Computed values

1. orthorhombic zinc beryllium nitride ZnBe<sub>2</sub>N<sub>2</sub> [#38]: an optimally tuned hybrid with spin-orbit coupling computed E<sub>g</sub> 3.95 eV